According to DFT (r2SCAN), Fe interstitial at the 90° Shockley partial dislocation in cubic Si [#227] (Burgers vector 1/6⟨112⟩, line along ⟨110⟩, glide plane (111), core structure: glide set, with the double-period reconstruction, one defect per 15.4 Å of line) has a distance from Fe to its nearest atom (at the core, charge +1) of 2.36 Å, a Löwdin charge of Fe (at the core, charge +1) of 0.76 e, a Hirshfeld moment of Fe (at the core, charge +1) of 2.42 μB, a distance of its best site from the core's centre (charge +1) of 4.8 Å and an excess Voronoi volume of its best site in the clean core (charge +1) of -3.6 %.